DFT results

r2SCAN+rVV10 run on rhombohedral CsLaTe2 (R-3m) finished: formation energy from the elements = -1.76 eV per atom
r2SCAN meta-GGA run on monoclinic Na2Sb4O7 (C2/c) finished: hole effective mass in the heaviest direction = 2.68 m₀, VB1–VB2 splitting at the VBM = 0.22 eV, smallest splitting between the lowest and next conduction bands near the conduction band minimum = 0.00 eV, minimum splitting between the top two valence bands near the VBM = 0.02 eV, splitting between the spin-up and spin-down conduction band minima = 0.00 eV, abs(Ev↑ − Ev↓) = 0.00 eV
HSE06 hybrid DFT run on tetragonal Be10P2Se7 (P4_2/nmc) finished: calculated minimum direct band gap = 1.72 eV
r2SCAN+rVV10 run on LiScIn2F6 (Fm-3m) finished: theoretical density = 4.66 g cm⁻³, decomposition energy (negative if stable) = 90 meV per atom, E_coh per atom = 4.68 eV per atom
HSE06 hybrid DFT run on rambergite (manganese sulfide) finished: calculated minimum direct band gap = 3.93 eV
r2SCAN with independent particles and HSE06's gap, at 589 nm run on Sb2O3 (Fd-3m) finished: double refraction at 589 nm (if that is longer than the direct-gap wavelength) = 0.000, refractive index at 589 nm (for photon energies below the direct gap) = 2.13
r2SCAN meta-GGA run on tetragonal Li5Pt3Sb3 (I-4m2) finished: magnetic moment = 0.00 μB/atom
r2SCAN meta-GGA run on rhombohedral Hf3N2S (R-3m) finished: calculated VBM–CBM gap = 0.00 eV
r2SCAN meta-GGA run on trigonal BaInBi (P3m1) finished: magnetic moment = 0.00 μB/atom
r2SCAN, static, by perturbation theory run on monoclinic TaSbO4 (Cc) finished: static powder d_eff = 6.94 pm/V, largest static nonlinear optical coefficient d for parallel polarisations = 16.36 pm/V
r2SCAN meta-GGA run on hexagonal RaBe3O4 (P-62c) finished: theoretical density = 5.87 g cm⁻³, decomposition energy (negative if stable) = 10 meV per atom, E_coh per atom = 5.88 eV per atom
anisotropic Eliashberg theory in PBEsol run on hexagonal AcNi (P6_3/mmc) finished: Tc obtained by solving the anisotropic Eliashberg equations = 0.6 K